Simulation summary

| compound | space group | theory | longitudinal wave velocity of the polycrystalline aggregate [km/s] | isotropic aggregate V_S [km/s] | θ_D^el [K] |
|---|---|---|---|---|---|
| HfV₂Rh₉ | P3̄m1 | PBEsol | 6.281 | 3.576 | 493.9 |